Relaxed structures from a DFT study of interstitial Si in Ge4SeS3 (P-1)

They can include metastable forms and reference structures, such as a clean host or a free molecule. Learned potentials proposed many of the starting structures, and made any amorphous part.

A periodic cell (Ge32S24Se8Si, charge +3, atomic moments summing to 0.6 μB), relaxed in r2SCAN+rVV10 with forces of up to 0.14 eV/Å left:
65
Lattice="2.3529 -11.3034 -0.0003 -11.5463 -0.0593 -0.0006 -3.515 2.8268 -10.6645" pbc="T T T"
Ge -6.843 -7.412 -9.415
Ge -10.093 -4.553 -9.365
Ge -8.02 -1.753 -9.396
Ge -2.25 -1.821 -9.418
Ge -1.236 -8.326 -9.346
S -12.496 -4.911 -9.321
Ge -4.46 -4.623 -9.304
Ge -5.824 0.941 -9.347
Ge -11.411 0.985 -9.268
S -9.227 -7.883 -9.132
S -3.548 -7.926 -9.114
S -6.862 -5.008 -9.061
S -10.358 -2.183 -9.072
S -4.607 -2.209 -9.085
S -13.806 0.577 -9.003
S -8.184 0.636 -9.036
Se -0.603 -7.753 -7.01
S -9.747 -5.035 -7.025
S -5.173 0.625 -6.983
Se -6.363 -7.807 -6.933
S -4.027 -5.022 -6.929
Se -7.503 -2.159 -6.924
Se -1.742 -2.106 -6.92
S -10.947 0.609 -6.894
Ge -9.611 -7.435 -6.798
Ge -3.849 -7.421 -6.683
Ge -7.366 -4.681 -6.686
Ge -10.776 -1.84 -6.685
Ge -4.997 -1.775 -6.71
Ge -8.553 0.981 -6.654
Ge -2.826 1.008 -6.609
Ge -1.897 -4.466 -5.959
Ge -9.752 -9.641 -4.256
Ge -8.773 -1.156 -4.085
Ge -4.07 -9.538 -3.984
Ge -7.666 -6.694 -4.041
Ge -11.02 -3.904 -4.013
Ge -5.372 -3.864 -4.041
Ge -3.106 -1.028 -4.017
Ge -1.914 -6.781 -3.878
Se -10.95 -6.432 -3.78
Se -5.168 -6.377 -3.766
S -2.945 -3.488 -3.782
Se -12.104 -0.804 -3.799
S -7.451 -9.169 -3.733
S -8.66 -3.528 -3.689
Se -6.293 -0.74 -3.728
S -1.729 -9.155 -3.517
S -8.045 -6.294 -1.672
Ge -6.899 -9.709 -1.568
S 1.238 -9.051 -1.604
S -5.714 -3.542 -1.639
S 0.019 -3.5 -1.618
S -9.235 -0.703 -1.624
S -3.429 -0.721 -1.594
S -4.685 -9.154 -1.541
S -2.306 -6.31 -1.549
Ge -11.632 -1.185 -1.355
Ge -10.422 -6.587 -1.306
Ge -8.098 -3.895 -1.316
Ge -2.375 -3.909 -1.321
Ge -4.73 -6.652 -1.243
Ge -5.817 -1.148 -1.231
Ge -1.232 -9.67 -1.119
Si -8.8 -9.279 -0.055

A periodic cell (Ge32S24Se8Si, charge +4), relaxed in HSE06:
65
Lattice="2.3529 -11.3034 -0.0003 -11.5463 -0.0593 -0.0006 -3.515 2.8268 -10.6645" pbc="T T T"
Ge -12.724 -7.368 -10.547
Ge -4.788 -4.36 -9.946
Ge -6.904 -7.404 -9.426
Ge -8.095 -1.74 -9.393
Ge -2.334 -1.717 -9.418
Ge -11.499 1.018 -9.36
S -3.318 -7.738 -9.253
S -12.722 -5.162 -9.281
Ge -10.193 -4.677 -9.293
Ge -5.636 0.939 -9.298
S -7.058 -4.965 -9.192
S -4.741 -2.044 -9.172
S -9.286 -7.861 -9.082
S -10.452 -2.261 -9.09
S -13.904 0.659 -9.092
S -8.056 0.68 -9.079
Si -2.239 -6.415 -7.967
S -9.75 -5.031 -6.959
S -10.935 0.592 -7.027
S -5.172 0.616 -6.958
Se -6.538 -7.765 -6.865
S -3.677 -5.211 -6.92
Se -7.607 -2.105 -6.926
Se -1.848 -1.967 -6.851
Ge -7.384 -4.615 -6.754
Ge -5.081 -1.797 -6.753
Se -0.782 -7.614 -6.669
Ge -9.629 -7.415 -6.736
Ge -10.83 -1.798 -6.732
Ge -8.589 0.993 -6.717
Ge -2.826 0.989 -6.742
Ge -4.288 -7.416 -5.764
Ge -1.792 -4.2 -5.647
Ge -9.738 -9.663 -4.169
Ge -1.758 -6.864 -4.016
Ge -7.742 -6.838 -3.964
Ge -5.452 -3.796 -3.957
Ge -8.804 -1.179 -4.029
Ge -3.077 -0.984 -3.966
Ge -4.09 -9.593 -3.879
Ge -10.941 -3.931 -3.93
Se -12.068 -0.851 -3.817
Se -6.292 -0.77 -3.754
S -7.427 -9.245 -3.719
S -1.718 -9.225 -3.666
Se -10.865 -6.453 -3.722
S -8.592 -3.582 -3.669
S -3.012 -3.444 -3.661
Se -5.241 -6.334 -3.649
S 1.154 -9.136 -1.721
S -9.186 -0.771 -1.65
S -8.059 -6.384 -1.601
S 0.072 -3.576 -1.563
S -5.757 -3.546 -1.594
S -3.438 -0.672 -1.588
S -4.513 -9.258 -1.523
S -2.267 -6.334 -1.473
Ge -6.892 -9.674 -1.413
Ge -11.534 -1.237 -1.385
Ge -1.251 -9.601 -1.333
Ge -10.4 -6.749 -1.261
Ge -8.144 -3.951 -1.283
Ge -2.301 -3.901 -1.187
Ge -5.822 -1.138 -1.223
Ge -4.608 -6.869 -0.992

A periodic cell (Ge32S24Se8Si, charge +3, net moment 1 μB), relaxed in HSE06:
65
Lattice="2.3529 -11.3034 -0.0003 -11.5463 -0.0593 -0.0006 -3.515 2.8268 -10.6645" pbc="T T T"
Ge -4.734 -4.508 -9.606
Ge -2.385 -1.607 -9.599
Ge -6.881 -7.415 -9.453
Ge -1.092 -7.49 -9.381
Ge -8.046 -1.737 -9.44
Ge -11.487 1.008 -9.378
Ge -5.758 1.045 -9.379
Ge -10.21 -4.629 -9.306
S -4.761 -2.084 -9.202
S -9.229 -7.886 -9.103
S -3.465 -7.846 -9.135
S -7.049 -4.985 -9.117
S -10.401 -2.226 -9.128
S -13.913 0.7 -9.109
S -8.137 0.669 -9.103
S -12.698 -5.049 -9.02
S -4.131 -4.929 -7.204
Si -2.094 -4.313 -7.224
Se -6.357 -7.765 -6.961
S -9.787 -5.056 -6.976
Se -7.613 -2.105 -6.953
Se -1.849 -2.05 -7.045
S -10.961 0.572 -7.029
S -5.236 0.713 -7.037
Se -0.59 -7.731 -6.901
Ge -3.853 -7.419 -6.788
Ge -10.754 -1.815 -6.767
Ge -5.116 -1.679 -6.766
Ge -9.596 -7.476 -6.748
Ge -7.433 -4.636 -6.723
Ge -8.585 0.99 -6.733
Ge -2.86 1.051 -6.732
Ge -1.572 -4.679 -4.898
Ge -9.816 -9.634 -4.017
Ge -4.201 -9.471 -4.004
Ge -7.6 -6.857 -4.003
Ge -5.485 -3.883 -4.001
Ge -8.857 -1.136 -3.99
Ge -3.054 -1.006 -4.026
Se -5.102 -6.377 -3.79
Ge -10.906 -4.054 -3.767
Se -12.085 -0.869 -3.786
Se -6.353 -0.694 -3.801
S -7.457 -9.249 -3.71
S -1.754 -9.142 -3.712
Ge -1.629 -6.855 -3.674
S -8.587 -3.572 -3.666
Se -10.737 -6.55 -3.635
S -3.045 -3.463 -3.6
S -3.475 -0.682 -1.665
S 1.256 -9.267 -1.611
S -4.614 -9.164 -1.638
S -7.922 -6.434 -1.592
S -5.764 -3.508 -1.635
S -9.225 -0.725 -1.631
S -2.273 -6.345 -1.521
S 0.035 -3.52 -1.545
Ge -6.997 -9.605 -1.338
Ge -1.136 -9.607 -1.293
Ge -4.737 -6.773 -1.298
Ge -8.103 -4.006 -1.271
Ge -11.584 -1.099 -1.286
Ge -5.869 -1.076 -1.31
Ge -10.245 -6.942 -1.151
Ge -2.32 -3.933 -1.08

A periodic cell (Ge32S24Se8Si, charge +2), relaxed in HSE06 with forces of up to 0.10 eV/Å left:
65
Lattice="2.3529 -11.3034 -0.0003 -11.5463 -0.0593 -0.0006 -3.515 2.8268 -10.6645" pbc="T T T"
Ge -4.757 -4.49 -9.621
Ge -2.424 -1.618 -9.618
Ge -1.11 -7.48 -9.392
Ge -6.885 -7.424 -9.445
Ge -8.042 -1.77 -9.43
Ge -11.496 0.994 -9.385
Ge -5.738 1.025 -9.366
Ge -10.26 -4.637 -9.309
S -4.788 -2.078 -9.173
S -9.227 -7.901 -9.097
S -3.471 -7.855 -9.116
S -7.069 -4.994 -9.117
S -10.415 -2.241 -9.121
S -8.12 0.641 -9.088
S -13.921 0.691 -9.109
S -12.746 -5.047 -9.008
S -4.193 -4.935 -7.24
Si -2.151 -4.345 -7.192
Se -1.875 -2.068 -7.052
Se -6.367 -7.794 -6.954
S -9.8 -5.059 -6.976
S -10.967 0.566 -7.033
S -5.225 0.695 -7.017
Se -0.599 -7.74 -6.908
Se -7.61 -2.134 -6.926
Ge -3.871 -7.399 -6.778
Ge -10.784 -1.827 -6.758
Ge -9.615 -7.478 -6.737
Ge -7.442 -4.662 -6.721
Ge -5.099 -1.711 -6.744
Ge -8.589 0.96 -6.724
Ge -2.851 1.042 -6.731
Ge -1.544 -4.642 -4.891
Ge -9.836 -9.607 -4.007
Ge -4.216 -9.459 -3.992
Ge -7.628 -6.86 -3.964
Ge -5.624 -3.803 -3.967
Ge -8.746 -1.328 -3.968
Ge -3.041 -1.016 -4.011
Ge -10.852 -3.9 -3.927
Se -5.153 -6.323 -3.799
Se -12.086 -0.834 -3.783
Se -6.298 -0.667 -3.764
S -7.472 -9.267 -3.707
S -1.779 -9.106 -3.708
Ge -1.627 -6.814 -3.693
Se -10.744 -6.471 -3.68
S -8.233 -3.699 -3.625
S -3.052 -3.451 -3.593
S 1.224 -9.212 -1.617
S -4.626 -9.139 -1.638
S -7.915 -6.478 -1.558
S -5.651 -3.504 -1.557
S 0.009 -3.523 -1.611
S -9.195 -0.791 -1.632
S -3.44 -0.65 -1.645
S -2.297 -6.298 -1.545
Ge -6.999 -9.658 -1.355
Ge -1.156 -9.569 -1.304
Ge -4.758 -6.737 -1.323
Ge -8.018 -4.017 -1.266
Ge -11.562 -1.151 -1.29
Ge -5.815 -1.082 -1.266
Ge -10.272 -6.878 -1.203
Ge -2.363 -3.859 -1.219

A periodic cell (Ge32S24Se8Si, charge +1, net moment 1 μB), relaxed in HSE06:
65
Lattice="2.3529 -11.3034 -0.0003 -11.5463 -0.0593 -0.0006 -3.515 2.8268 -10.6645" pbc="T T T"
Ge -4.759 -4.448 -9.666
Ge -2.435 -1.573 -9.63
Ge -6.876 -7.409 -9.453
Ge -1.095 -7.444 -9.374
Ge -8.034 -1.772 -9.434
Ge -11.499 1.022 -9.38
Ge -5.71 1.032 -9.372
Ge -10.264 -4.622 -9.309
S -4.789 -2.052 -9.163
S -9.22 -7.881 -9.076
S -3.445 -7.845 -9.097
S -7.063 -4.988 -9.116
S -10.408 -2.226 -9.111
S -8.099 0.642 -9.087
S -13.926 0.746 -9.101
S -12.734 -5.006 -8.981
S -4.16 -4.888 -7.262
Si -2.116 -4.267 -7.161
Se -1.885 -1.99 -7.098
Se -6.338 -7.772 -6.962
S -9.789 -5.043 -6.971
S -10.944 0.581 -7.032
S -5.213 0.69 -7.001
Se -0.598 -7.721 -6.884
Se -7.613 -2.123 -6.925
Ge -3.842 -7.342 -6.759
Ge -10.81 -1.811 -6.752
Ge -9.612 -7.452 -6.698
Ge -7.429 -4.648 -6.712
Ge -5.092 -1.716 -6.729
Ge -8.565 0.981 -6.726
Ge -2.842 1.058 -6.711
Ge -1.63 -4.651 -4.847
Ge -9.824 -9.578 -3.969
Ge -3.873 -9.547 -4.017
Ge -7.642 -6.848 -3.966
Ge -8.788 -1.279 -3.967
Ge -1.844 -6.944 -3.861
Ge -10.924 -3.971 -3.91
Ge -5.565 -3.842 -3.948
Ge -3.187 -0.831 -3.933
Se -5.156 -6.347 -3.788
Se -12.171 -0.799 -3.794
S -1.456 -9.569 -3.706
S -7.436 -9.247 -3.71
Se -10.854 -6.518 -3.708
Se -6.316 -0.762 -3.731
S -8.373 -3.659 -3.644
S -3.084 -3.396 -3.6
S -4.491 -9.173 -1.685
S 1.284 -9.227 -1.576
S -7.98 -6.45 -1.575
S -2.321 -6.268 -1.596
S -0.046 -3.503 -1.629
S -9.228 -0.776 -1.636
S -5.715 -3.552 -1.548
S -3.438 -0.764 -1.521
Ge -6.895 -9.64 -1.389
Ge -1.122 -9.647 -1.334
Ge -10.338 -6.881 -1.254
Ge -4.686 -6.776 -1.316
Ge -8.09 -4.014 -1.288
Ge -2.442 -3.858 -1.271
Ge -11.615 -1.128 -1.327
Ge -5.826 -1.134 -1.214

A periodic cell (Ge32S24Se8Si), relaxed in HSE06:
65
Lattice="2.3529 -11.3034 -0.0003 -11.5463 -0.0593 -0.0006 -3.515 2.8268 -10.6645" pbc="T T T"
Ge -1.119 -7.387 -9.52
Ge -4.857 -4.468 -9.487
Ge -6.866 -7.371 -9.411
Ge -8.015 -1.803 -9.363
Ge -2.287 -1.797 -9.42
Ge -5.615 0.947 -9.378
Ge -11.417 0.996 -9.346
Ge -10.505 -4.612 -9.233
S -4.711 -2.023 -9.237
S -9.193 -7.889 -9.071
S -3.397 -7.946 -9.125
S -7.249 -4.963 -9.145
S -10.43 -2.199 -9.067
S -13.804 0.559 -9.07
S -8.027 0.61 -9.082
S -1.529 -5.042 -8.923
Si -2.722 -5.446 -7.08
S -4.638 -4.496 -7.127
Se -0.566 -7.807 -7.011
Se -6.179 -7.734 -6.968
S -9.953 -5.008 -6.952
S -5.14 0.641 -7.05
S -10.861 0.661 -7.006
Se -7.513 -2.158 -6.883
Se -1.729 -2.019 -6.807
Ge -4.928 -1.859 -6.791
Ge -3.529 -7.766 -6.747
Ge -9.63 -7.42 -6.722
Ge -7.525 -4.696 -6.745
Ge -10.745 -1.72 -6.696
Ge -2.801 0.97 -6.71
Ge -8.478 1.057 -6.734
Ge -1.567 -4.109 -5.429
Ge -9.835 -9.566 -3.992
Ge -4.12 -9.484 -4.015
Ge -7.655 -6.824 -3.959
Ge -10.856 -3.862 -4.039
Ge -5.563 -3.801 -3.953
Ge -3.052 -0.976 -3.983
Ge -1.805 -6.749 -3.911
Ge -8.706 -1.309 -3.945
Se -10.859 -6.408 -3.763
Se -5.17 -6.33 -3.81
S -7.469 -9.231 -3.703
S -1.727 -9.127 -3.691
S -3.023 -3.427 -3.668
Se -12.081 -0.776 -3.716
Se -6.259 -0.698 -3.713
S -8.266 -3.671 -3.593
S -4.578 -9.125 -1.654
S 0.034 -3.532 -1.688
S 1.193 -9.131 -1.631
S -2.301 -6.294 -1.6
S -5.634 -3.524 -1.551
S -9.167 -0.766 -1.603
S -3.421 -0.64 -1.611
S -7.998 -6.448 -1.55
Ge -6.948 -9.624 -1.361
Ge -1.199 -9.532 -1.338
Ge -10.385 -6.781 -1.279
Ge -4.718 -6.71 -1.33
Ge -2.317 -3.881 -1.294
Ge -8.019 -4.003 -1.246
Ge -11.522 -1.186 -1.247
Ge -5.775 -1.094 -1.22

A periodic cell (Ge32S24Se8Si, charge -1, net moment 1 μB), relaxed in HSE06:
65
Lattice="2.3529 -11.3034 -0.0003 -11.5463 -0.0593 -0.0006 -3.515 2.8268 -10.6645" pbc="T T T"
Ge -10.322 -4.603 -9.693
Ge -6.781 -7.498 -9.505
Ge -12.574 -7.468 -9.42
Ge -4.414 -4.644 -9.442
Ge -8.013 -1.786 -9.45
Ge -2.252 -1.736 -9.435
Ge -11.418 0.942 -9.393
Ge -5.692 1.033 -9.349
S -9.145 -7.953 -9.2
S -6.792 -5.065 -9.246
S -3.405 -7.845 -9.097
S -12.635 -5.052 -9.108
S -10.365 -2.252 -9.148
S -4.605 -2.211 -9.1
S -13.84 0.614 -9.085
S -8.093 0.626 -9.078
Si -9.407 -5.362 -7.527
S -4.127 -4.981 -7.113
S -11.03 0.76 -7.076
Se -6.346 -7.798 -6.996
Se -0.483 -7.79 -6.958
Se -7.483 -2.202 -6.982
S -5.128 0.62 -7.03
Ge -7.151 -4.688 -6.912
Se -1.725 -2.133 -6.923
Ge -9.487 -7.68 -6.823
Ge -3.852 -7.326 -6.759
Ge -10.717 -1.822 -6.755
Ge -1.57 -4.676 -6.749
Ge -4.984 -1.781 -6.75
Ge -8.689 0.979 -6.727
Ge -2.747 0.995 -6.729
S -10.679 -4.277 -6.275
Ge -7.691 -6.787 -4.076
Ge -9.903 -9.579 -4.001
Ge -4.121 -9.545 -3.999
Ge -1.921 -6.752 -3.959
Ge -5.272 -3.879 -3.976
Ge -8.861 -1.157 -3.954
Ge -3.029 -1.157 -3.991
Se -5.17 -6.409 -3.773
S -7.536 -9.182 -3.717
S -1.764 -9.161 -3.669
Se -10.959 -6.434 -3.722
Ge -11.123 -3.887 -3.729
Se -12.077 -0.815 -3.726
Se -6.338 -0.763 -3.744
S -8.72 -3.542 -3.598
S -2.897 -3.534 -3.616
S -8.088 -6.362 -1.707
S -4.628 -9.189 -1.647
S 1.182 -9.173 -1.622
S -2.298 -6.342 -1.591
S -5.763 -3.559 -1.615
S -9.251 -0.701 -1.595
S -3.444 -0.69 -1.622
Ge -7.015 -9.576 -1.357
Ge -1.196 -9.579 -1.33
Ge -10.448 -6.813 -1.273
Ge -4.681 -6.788 -1.277
Ge -8.158 -3.965 -1.287
S -0.016 -3.507 -1.311
Ge -5.805 -1.148 -1.266
Ge -2.411 -3.931 -1.225
Ge -11.612 -1.135 -1.201

A periodic cell (Ge32S24Se8Si, charge -2), relaxed in HSE06 with forces of up to 0.11 eV/Å left:
65
Lattice="2.3529 -11.3034 -0.0003 -11.5463 -0.0593 -0.0006 -3.515 2.8268 -10.6645" pbc="T T T"
Ge -10.266 -4.64 -9.683
Ge -6.789 -7.475 -9.508
Ge -4.426 -4.656 -9.472
Ge -12.56 -7.451 -9.409
Ge -8.037 -1.797 -9.429
Ge -2.261 -1.75 -9.412
Ge -11.408 0.953 -9.395
Ge -5.686 1.012 -9.357
S -9.151 -7.942 -9.206
S -6.793 -5.061 -9.201
S -3.399 -7.866 -9.125
S -12.586 -5.054 -9.064
S -10.377 -2.272 -9.119
S -4.626 -2.223 -9.102
S -13.834 0.611 -9.085
S -8.093 0.626 -9.093
Si -9.382 -5.314 -7.538
S -4.054 -5.014 -7.182
S -11.024 0.773 -7.089
Se -6.342 -7.799 -7.013
Se -0.511 -7.79 -6.954
Se -7.517 -2.187 -6.969
S -5.121 0.599 -7.037
Se -1.76 -2.121 -6.905
Ge -9.501 -7.627 -6.827
Ge -3.835 -7.336 -6.795
Ge -7.144 -4.71 -6.826
Ge -5.017 -1.812 -6.752
Ge -1.536 -4.677 -6.694
Ge -10.732 -1.832 -6.737
Ge -8.69 0.971 -6.745
Ge -2.743 0.995 -6.735
S -10.643 -4.247 -6.235
Ge -7.693 -6.776 -4.119
Ge -9.901 -9.571 -4.031
Ge -4.14 -9.534 -3.987
Ge -1.929 -6.744 -3.952
Ge -5.28 -3.876 -3.988
Ge -3.026 -1.172 -4
Ge -8.866 -1.165 -3.949
Se -5.184 -6.401 -3.809
S -7.538 -9.173 -3.75
S -1.779 -9.162 -3.668
Se -10.967 -6.432 -3.727
Ge -11.113 -3.882 -3.739
Se -12.079 -0.811 -3.728
Se -6.347 -0.754 -3.739
S -8.704 -3.547 -3.582
S -2.892 -3.545 -3.617
S -8.083 -6.371 -1.743
S -4.661 -9.166 -1.642
S 1.179 -9.168 -1.642
S -2.278 -6.347 -1.589
S -5.765 -3.56 -1.606
S -9.259 -0.705 -1.598
S -3.446 -0.696 -1.628
Ge -7.054 -9.555 -1.359
Ge -1.196 -9.582 -1.334
Ge -10.436 -6.812 -1.278
Ge -4.705 -6.763 -1.278
Ge -8.153 -3.986 -1.274
S -0.014 -3.499 -1.288
Ge -5.806 -1.151 -1.259
Ge -2.398 -3.943 -1.219
Ge -11.611 -1.138 -1.195

A periodic cell (Ge32S24Se8Si, charge +4), relaxed in DD-RSH-CAM:
65
Lattice="2.3529 -11.3034 -0.0003 -11.5463 -0.0593 -0.0006 -3.515 2.8268 -10.6645" pbc="T T T"
Ge -12.724 -7.368 -10.555
Ge -4.782 -4.364 -9.955
Ge -6.905 -7.407 -9.436
Ge -8.099 -1.738 -9.398
Ge -2.333 -1.717 -9.428
Ge -11.497 1.015 -9.367
S -3.319 -7.739 -9.255
S -12.724 -5.16 -9.287
Ge -10.192 -4.683 -9.295
Ge -5.631 0.937 -9.301
S -7.057 -4.967 -9.193
S -4.742 -2.044 -9.172
S -9.288 -7.863 -9.086
S -10.456 -2.263 -9.094
S -13.904 0.66 -9.099
S -8.054 0.684 -9.085
Si -2.239 -6.414 -7.972
S -9.749 -5.033 -6.954
S -10.933 0.589 -7.028
S -5.17 0.615 -6.954
Se -6.535 -7.761 -6.869
S -3.677 -5.21 -6.925
Se -7.609 -2.103 -6.926
Se -1.851 -1.969 -6.853
Se -0.782 -7.614 -6.669
Ge -9.623 -7.418 -6.732
Ge -7.383 -4.617 -6.749
Ge -10.829 -1.801 -6.731
Ge -5.078 -1.799 -6.748
Ge -8.586 0.993 -6.717
Ge -2.822 0.983 -6.741
Ge -4.282 -7.413 -5.758
Ge -1.798 -4.205 -5.636
Ge -9.742 -9.66 -4.18
Ge -1.76 -6.862 -4.025
Ge -7.745 -6.837 -3.967
Ge -5.459 -3.792 -3.958
Ge -8.807 -1.177 -4.034
Ge -3.08 -0.982 -3.968
Ge -4.092 -9.593 -3.878
Ge -10.94 -3.927 -3.932
Se -12.067 -0.852 -3.818
Se -6.29 -0.773 -3.755
S -7.428 -9.245 -3.72
S -1.719 -9.225 -3.669
Se -10.864 -6.452 -3.722
S -8.588 -3.581 -3.67
S -3.018 -3.442 -3.653
Se -5.241 -6.331 -3.64
S 1.151 -9.134 -1.725
S -8.058 -6.383 -1.598
S 0.074 -3.581 -1.558
S -5.757 -3.545 -1.586
S -9.184 -0.772 -1.648
S -3.435 -0.672 -1.583
S -4.509 -9.258 -1.516
S -2.268 -6.332 -1.475
Ge -6.891 -9.673 -1.41
Ge -11.534 -1.241 -1.38
Ge -1.256 -9.599 -1.33
Ge -10.402 -6.746 -1.253
Ge -8.145 -3.949 -1.277
Ge -2.302 -3.898 -1.175
Ge -5.821 -1.136 -1.214
Ge -4.61 -6.866 -0.976

A periodic cell (Ge32S24Se8Si, charge +3, net moment 1 μB), relaxed in DD-RSH-CAM:
65
Lattice="2.3529 -11.3034 -0.0003 -11.5463 -0.0593 -0.0006 -3.515 2.8268 -10.6645" pbc="T T T"
Ge -4.732 -4.511 -9.616
Ge -2.385 -1.608 -9.61
Ge -6.883 -7.415 -9.463
Ge -1.091 -7.492 -9.393
Ge -8.049 -1.737 -9.449
Ge -11.485 1.005 -9.383
Ge -5.758 1.043 -9.383
Ge -10.207 -4.633 -9.314
S -4.764 -2.084 -9.203
S -9.23 -7.888 -9.107
S -3.466 -7.847 -9.139
S -7.051 -4.985 -9.12
S -10.403 -2.228 -9.132
S -13.913 0.702 -9.115
S -8.139 0.671 -9.106
S -12.697 -5.048 -9.038
S -4.126 -4.928 -7.21
Si -2.088 -4.315 -7.236
Se -6.359 -7.762 -6.961
S -9.788 -5.057 -6.976
Se -7.616 -2.104 -6.953
Se -1.851 -2.049 -7.048
S -10.96 0.572 -7.027
S -5.235 0.714 -7.036
Se -0.591 -7.726 -6.902
Ge -3.848 -7.418 -6.784
Ge -10.752 -1.818 -6.763
Ge -5.114 -1.68 -6.759
Ge -9.593 -7.478 -6.745
Ge -7.431 -4.638 -6.719
Ge -8.583 0.99 -6.728
Ge -2.857 1.051 -6.73
Ge -1.577 -4.672 -4.901
Ge -9.818 -9.633 -4.02
Ge -4.202 -9.469 -4.008
Ge -7.601 -6.854 -4.008
Ge -5.488 -3.879 -4.003
Ge -8.86 -1.136 -3.995
Ge -3.059 -1.004 -4.029
Se -5.097 -6.376 -3.79
Ge -10.906 -4.049 -3.762
Se -12.084 -0.874 -3.785
Se -6.352 -0.696 -3.801
S -7.457 -9.249 -3.712
S -1.754 -9.151 -3.711
Ge -1.636 -6.862 -3.673
S -8.586 -3.573 -3.665
Se -10.737 -6.552 -3.636
S -3.05 -3.458 -3.592
S -3.475 -0.685 -1.66
S 1.257 -9.269 -1.606
S -4.613 -9.164 -1.635
S -7.918 -6.434 -1.589
S -5.765 -3.506 -1.629
S -9.222 -0.724 -1.63
S -2.272 -6.347 -1.513
S 0.038 -3.518 -1.535
Ge -6.998 -9.604 -1.334
Ge -1.138 -9.609 -1.284
Ge -4.735 -6.771 -1.288
Ge -8.105 -4.005 -1.262
Ge -11.583 -1.097 -1.276
Ge -5.869 -1.074 -1.3
Ge -10.244 -6.942 -1.144
Ge -2.323 -3.93 -1.065

A periodic cell (Ge32S24Se8Si, charge +2), relaxed in DD-RSH-CAM with forces of up to 0.10 eV/Å left:
65
Lattice="2.3529 -11.3034 -0.0003 -11.5463 -0.0593 -0.0006 -3.515 2.8268 -10.6645" pbc="T T T"
Ge -4.76 -4.49 -9.629
Ge -2.42 -1.614 -9.63
Ge -6.892 -7.427 -9.454
Ge -1.118 -7.483 -9.403
Ge -8.038 -1.768 -9.435
Ge -11.492 0.984 -9.388
Ge -5.734 1.017 -9.372
Ge -10.255 -4.642 -9.319
S -4.782 -2.078 -9.174
S -9.234 -7.909 -9.101
S -3.48 -7.864 -9.12
S -7.072 -4.998 -9.123
S -10.409 -2.242 -9.125
S -8.119 0.646 -9.088
S -13.92 0.698 -9.112
S -12.74 -5.044 -9.038
S -4.177 -4.939 -7.248
Si -2.131 -4.351 -7.21
Se -1.875 -2.072 -7.057
Se -6.354 -7.795 -6.961
S -9.797 -5.059 -6.98
S -10.964 0.565 -7.029
S -5.221 0.693 -7.016
Se -0.586 -7.743 -6.917
Se -7.618 -2.138 -6.924
Ge -3.852 -7.401 -6.772
Ge -10.788 -1.83 -6.756
Ge -9.604 -7.48 -6.733
Ge -7.434 -4.667 -6.716
Ge -5.1 -1.716 -6.741
Ge -8.584 0.958 -6.716
Ge -2.846 1.035 -6.724
Ge -1.546 -4.629 -4.89
Ge -9.841 -9.604 -4.012
Ge -4.215 -9.453 -3.999
Ge -7.631 -6.858 -3.971
Ge -5.62 -3.801 -3.969
Ge -8.757 -1.314 -3.972
Ge -3.055 -1.005 -4.011
Ge -10.842 -3.895 -3.911
Se -5.148 -6.321 -3.797
Se -12.093 -0.834 -3.779
Se -6.304 -0.664 -3.759
S -7.475 -9.266 -3.707
S -1.777 -9.126 -3.704
Ge -1.645 -6.825 -3.698
Se -10.753 -6.469 -3.677
S -8.253 -3.691 -3.625
S -3.063 -3.437 -3.588
S 1.22 -9.216 -1.61
S -4.624 -9.141 -1.634
S -7.917 -6.475 -1.56
S -5.658 -3.507 -1.551
S 0.012 -3.524 -1.594
S -9.193 -0.782 -1.628
S -3.444 -0.65 -1.636
S -2.295 -6.297 -1.537
Ge -7 -9.649 -1.348
Ge -1.162 -9.566 -1.296
Ge -4.754 -6.736 -1.314
Ge -8.026 -4.014 -1.258
Ge -11.559 -1.148 -1.282
Ge -5.819 -1.084 -1.254
Ge -10.276 -6.881 -1.197
Ge -2.366 -3.854 -1.206

A periodic cell (Ge32S24Se8Si, charge +1, net moment 1 μB), relaxed in DD-RSH-CAM:
65
Lattice="2.3529 -11.3034 -0.0003 -11.5463 -0.0593 -0.0006 -3.515 2.8268 -10.6645" pbc="T T T"
Ge -4.758 -4.449 -9.675
Ge -2.437 -1.574 -9.638
Ge -6.876 -7.409 -9.461
Ge -1.094 -7.447 -9.387
Ge -8.036 -1.773 -9.442
Ge -11.498 1.019 -9.384
Ge -5.708 1.029 -9.376
Ge -10.261 -4.626 -9.318
S -4.793 -2.051 -9.165
S -9.221 -7.883 -9.08
S -3.445 -7.847 -9.102
S -7.064 -4.988 -9.121
S -10.411 -2.228 -9.116
S -8.1 0.644 -9.09
S -13.927 0.747 -9.105
S -12.734 -5.006 -9.001
S -4.156 -4.887 -7.268
Si -2.11 -4.273 -7.174
Se -1.886 -1.993 -7.098
Se -6.34 -7.769 -6.961
S -9.79 -5.043 -6.971
S -10.943 0.581 -7.03
S -5.214 0.69 -6.999
Se -0.6 -7.716 -6.885
Se -7.618 -2.12 -6.923
Ge -3.836 -7.341 -6.757
Ge -9.609 -7.454 -6.694
Ge -7.429 -4.649 -6.709
Ge -10.807 -1.815 -6.747
Ge -5.09 -1.718 -6.722
Ge -8.563 0.98 -6.721
Ge -2.842 1.058 -6.71
Ge -1.631 -4.648 -4.849
Ge -9.826 -9.578 -3.973
Ge -3.875 -9.542 -4.024
Ge -7.643 -6.847 -3.971
Ge -5.57 -3.837 -3.952
Ge -8.789 -1.277 -3.973
Ge -1.849 -6.952 -3.856
Ge -10.916 -3.963 -3.904
Ge -3.192 -0.829 -3.935
Se -5.153 -6.345 -3.788
Se -12.171 -0.803 -3.793
S -1.452 -9.565 -3.709
S -7.437 -9.248 -3.712
Se -10.853 -6.517 -3.707
Se -6.314 -0.762 -3.729
S -8.373 -3.661 -3.645
S -3.087 -3.392 -3.593
S -4.49 -9.173 -1.684
S 1.285 -9.228 -1.571
S -7.977 -6.451 -1.573
S -2.32 -6.273 -1.589
S -0.042 -3.504 -1.618
S -9.226 -0.777 -1.634
S -5.716 -3.551 -1.543
S -3.439 -0.763 -1.517
Ge -6.896 -9.64 -1.384
Ge -1.123 -9.646 -1.327
Ge -4.687 -6.774 -1.306
Ge -8.091 -4.014 -1.279
Ge -2.443 -3.858 -1.259
Ge -11.615 -1.127 -1.318
Ge -10.337 -6.879 -1.244
Ge -5.827 -1.134 -1.2
